Simulation summary

In3GaPAs3 in Cm, +1% biaxial strain in the (001) plane / BEEF-vdW / E(ε) − E(0): 1.430 meV/atom / mean in-plane normal stress in the tension-positive convention: 0.854 GPa
Cu4ZnHgSn2Se6Te2 in Cm, -3% uniaxial strain along [010] / optPBE-vdW / E(ε) − E(0): 3.733 meV/atom / longitudinal stress in uniaxial tension (+) or compression (−): -1.504 GPa
Au3Cu in Pm-3m, +2% biaxial strain in the (111) plane, other dimensions held / PET-MAD-S 1.6 (machine-learned potential) / E(ε) − E(0): 9.924 meV/atom / mean in-plane normal stress in the tension-positive convention: 4.723 GPa
CaOF in C2/m, +1.2% biaxial strain in the (001) plane / SevenNet-0 (machine-learned potential) / E(ε) − E(0): 1.387 meV/atom / mean in-plane normal stress in the tension-positive convention: 1.359 GPa
Mg5Zr3 in I4/mmm, -4.5% biaxial strain in the (001) plane, other dimensions held / MACE-MPA-0 (machine-learned potential) / E(ε) − E(0): 46.40 meV/atom / mean in-plane normal stress in the tension-positive convention: -8.153 GPa
Ti4PtGa in I422, +2.4% biaxial strain in the (110) plane / SevenNet-l3i5 (machine-learned potential) / E(ε) − E(0): -0.348 meV/atom / mean in-plane normal stress in the tension-positive convention: 0.352 GPa
ordered Si0.5Sn0.5 in Cm, -1.5% biaxial strain in the (001) plane, other dimensions held / GGA-PBEsol / E(ε) − E(0): 5.773 meV/atom / mean in-plane normal stress in the tension-positive convention: -2.179 GPa
HfAu5Zn4 in P4/mmm, -1% biaxial strain in the (001) plane / GGA-PBEsol (remark: doubtful) / E(ε) − E(0): 1.202 meV/atom